{"compound": "Rh2As", "space_group": "Fm-3m", "system": "(111) surface", "method": "r²SCAN", "Ead of O using r²SCAN [eV]": 1.90, "Ead of C using r²SCAN [eV]": 3.91, "E_ads(C) − E_ads(O) (r2SCAN) [eV]": 2.002}
{"compound": "Fe2Co3Si", "space_group": "P-3m1", "system": "(0001) surface, slab: large", "method": "r²SCAN", "Ead of O using r²SCAN [eV]": -0.346}
{"compound": "Au2Pt", "space_group": "P-3m1", "system": "(0001) slab", "method": "r²SCAN", "Ead of O using r²SCAN [eV]": 2.67, "*CO adsorption energy ΔE from r2SCAN [eV]": -0.43, "r²SCAN adsorption energy difference ΔE_O − ΔE_CO [eV]": 3.096}
{"compound": "ScTi2Co3", "space_group": "P4/mmm", "system": "(110) surface", "method": "r²SCAN", "Ead of O using r²SCAN [eV]": -2.713}
{"compound": "GaMn2V", "space_group": "Fm-3m", "system": "(110) slab", "method": "r²SCAN", "Ead of O using r²SCAN [eV]": -2.13, "Ead of C using r²SCAN [eV]": 1.51, "E_ads(C) − E_ads(O) (r2SCAN) [eV]": 3.64}
{"compound": "CoSiTa", "space_group": "Pnma", "system": "(101) slab, slab: large", "method": "r²SCAN", "Ead of O using r²SCAN [eV]": -2.499}
{"compound": "CuAu-I-type MnPt", "system": "(101) slab", "method": "r²SCAN", "Ead of O using r²SCAN [eV]": 0.25}
{"compound": "Sr2CuVO3S", "space_group": "P4/nmm", "system": "(001) surface, slab: large", "method": "r²SCAN", "Ead of O using r²SCAN [eV]": 0.615}
{"compound": "Pd7Ta", "space_group": "I4/mmm", "system": "(114) slab, slab: large", "method": "r²SCAN", "Ead of O using r²SCAN [eV]": -0.89, "*CO adsorption energy ΔE from r2SCAN [eV]": -1.94, "r²SCAN adsorption energy difference ΔE_O − ΔE_CO [eV]": 1.053}
{"compound": "PbPt5Si", "space_group": "P4/mmm", "system": "(112) slab, slab: large", "method": "r²SCAN", "Ead of O using r²SCAN [eV]": 0.14}
{"compound": "HfP2Pd7", "space_group": "I4/mmm", "system": "(001) slab", "method": "r²SCAN", "Ead of O using r²SCAN [eV]": 0.044, "*OOH adsorption energy ΔE from r2SCAN [eV]": 3.41, "r²SCAN adsorption energy difference ΔE_O − ΔE_OOH [eV]": -3.36}
{"compound": "Sc5ZrN4", "space_group": "C2/m", "system": "(100) surface", "method": "r²SCAN", "Ead of O using r²SCAN [eV]": -4.30}